First-principles data

Q: What does PET-OMat-S (machine-learned potential) give for Mg2Pt9Ru in P4/mmm, No. 123?
A: The lowest zone-centre optic mode frequency (negative when imaginary) is 52.70 cm⁻¹.

Task: estimate the MACE-MPA-0 (machine-learned potential) result for MgCd4Zn3S8 in P3m1, No. 156.
Answer: lowest zone-centre optic mode frequency (negative when imaginary) 21.83 cm⁻¹

Task: estimate the SOGGA11 result for Mg3BN3 in P4/mmm (+1.5% biaxial strain in the (100) plane).
Answer: lowest zone-centre optic mode frequency (negative when imaginary) 140.9 cm⁻¹

Q: What does PET-OMat-S (machine-learned potential) give for NiCo3 in P4/nmm, No. 129?
A: The lowest zone-centre optic mode frequency (negative when imaginary) is 87.31 cm⁻¹.